We ran HSE06 on trigonal CsK<sub>2</sub>O<sub>8</sub>P<sub>2</sub>Sc in P-3m1, #164 (+1.2% [11-20] uniaxial strain) and found that its calculated smallest direct gap is 6.216 eV, its total energy per atom referenced to zero strain is 0.852 meV atom⁻¹ and its uniaxial tensile stress (negative in compression) is 1.528 GPa. We ran rVV10 on triclinic Ga<sub>3</sub>In<sub>3</sub>SSe<sub>2</sub>Te<sub>3</sub> in P1, #1 and found that its ΔE<sub>f</sub> is -0.4 eV/atom. When rhombohedral C<sub>3</sub>Nb<sub>5</sub>Ti in R3, #146 is calculated with HSE06, the ΔE<sub>f</sub> is -0.7 eV/atom. We ran r2SCAN on tetragonal Cl<sub>4</sub>MgRb<sub>2</sub> in I4/mmm, #139 and found that its average ε<sub>∞</sub> is 2.481, its directionally averaged long-wavelength refractive index is 1.575 and its linear birefringence (e-ray index minus o-ray index) is -0.011. When tetragonal SeTeZn<sub>2</sub> in P-4m2, #115 (+1.5% [001] uniaxial strain) is calculated with HSE03, the calculated smallest direct gap is 1.724 eV. When unstrained ZnSe0.5Te0.5 (alloy, F-43m) is measured, the band gap is 2.3 eV. We ran PET-MAD-S 1.6+D3(BJ) (machine-learned potential) on trigonal F<sub>6</sub>Mg<sub>2</sub>Sr in P-31m, #162 and found that its shear modulus (VRH average) is 36.75 GPa, its isotropic Young's modulus in the Voigt–Reuss–Hill (VRH) scheme is 95.25 GPa, its c<sub>11</sub> is 132.1 GPa, its c<sub>12</sub> is 59.49 GPa, its c<sub>13</sub> is 56.18 GPa and its c<sub>33</sub> is 100.1 GPa. We ran r²SCAN+D3(BJ) on rhombohedral Ba<sub>2</sub>GeI<sub>6</sub> in R-3m, #166 (remark: doubtful) and found that its c lattice constant is 63.24 Å. We ran HSE06+D3(BJ) on trigonal HfSe<sub>6</sub>TiZr in P312, #149 (at 0.5 GPa) and found that its calculated band gap is 0.3 eV. When trigonal As<sub>2</sub>Sr<sub>2</sub>Zn in P3m1, #156 is calculated with vdW-DF-cx, the bulk modulus is 40 GPa. We ran PBEsol on Mg2BeSe3 in Cc (on the lattice of Mg2BeS3) and found that its lowest Γ-point phonon frequency excluding acoustic modes (imaginary reported as negative) is 39.68 cm⁻¹. We ran r2SCAN on CaMg2Bi2 in P-3m1 (remark: without LO-TO splitting) and found that its highest Γ-point phonon frequency is 240 cm⁻¹. We ran PBEsol on tetragonal AgAl<sub>3</sub>Y<sub>4</sub> in I4/mmm, #139 and found that its DOS within ~0.2 eV of E<sub>F</sub> is 0.606 states/eV per atom, its shear modulus (VRH average) is 34.25 GPa, its isotropic Young's modulus in the Voigt–Reuss–Hill (VRH) scheme is 88.33 GPa, its c<sub>11</sub> is 128.6 GPa, its c<sub>12</sub> is 18.52 GPa and its c<sub>13</sub> is 61.85 GPa. We ran r2SCAN on orthorhombic AgBaCaCu in Amm2, #38 and found that its DOS within ~0.2 eV of E<sub>F</sub> is 0.621 states/eV per atom, its average Fermi velocity is 4.426 10⁵ m/s, its free-carrier plasma energy averaged over all directions is 3.795 eV and its (ρλ)_avg over directions is 18.30 10⁻¹⁶ Ω m². When rhombohedral AsInO<sub>2</sub> in R-3m, #166 is calculated with HSE06, the ΔE<sub>f</sub> is -1.0 eV/atom. We ran r²SCAN+D3(BJ) on tetragonal At<sub>4</sub>Ca<sub>4</sub>Cl<sub>3</sub>F in I-42m, #121 and found that its ΔE<sub>f</sub> is -2.4 eV/atom. When rhombohedral Cl<sub>6</sub>SrTi in R-3m, #166 is calculated with r2SCAN, the lowest Γ-point phonon frequency excluding acoustic modes (imaginary reported as negative) is -27.23 cm⁻¹, the average ε<sub>∞</sub> is 2.858, the directionally averaged long-wavelength refractive index is 1.690 and the linear birefringence (e-ray index minus o-ray index) is 0.140.